Simulation summary

amorphous Si2N2O with 1.7 NH2, 3.4 OH and 3.4 NH per 100 Å², recoil ejection of H from the surface, individual trajectory of hydrogen recoiling perpendicularly outward from 1.06 Å below the slab's highest atom, initial kinetic energy 7.368 eV, 1 H–O bond to the surface, 0 K, 1.18 nm² cell by r²SCAN molecular dynamics (remark: a learned potential made the glass) → rise of the H (at 1.45 fs) 0.54 Å, rise of the H (at 3.05 fs) 1.06 Å, rise of the H (at 5.04 fs) 1.52 Å, rise of the H (at 9.26 fs) 2.01 Å, rise of the H (at 21.58 fs) 2.51 Å
AlN(10-10) with one F on each top Al and one H on each top N, recoil ejection of H from the surface, individual trajectory of hydrogen recoiling perpendicularly outward from 0.64 Å below the slab's highest atom, initial kinetic energy 5.507 eV, 1 H–N bond to the surface, 0 K, 0.93 nm² cell by r²SCAN molecular dynamics → rise of the H (at 1.79 fs) 0.53 Å, rise of the H (at 4.32 fs) 1.05 Å, rise of the H (at 8.34 fs) 1.56 Å, rise of the H (at 14.13 fs) 2.07 Å, rise of the H (at 21.44 fs) 2.57 Å
H/Si0.5Ge0.5(100)-(2×1) (1 H per dimer atom) + HF (1.6 nm⁻²), recoil ejection of H from the surface, 3.326 eV primary knock-on atom H in the topmost position, 1 H–Ge bond to the slab, directed along the normal toward vacuum, 1.22 nm² cell, 0 K, one simulation by r²SCAN molecular dynamics → rise of the H (at 2.26 fs) 0.53 Å, rise of the H (at 5.24 fs) 1.05 Å, rise of the H (at 9.7 fs) 1.56 Å, rise of the H (at 16.01 fs) 2.05 Å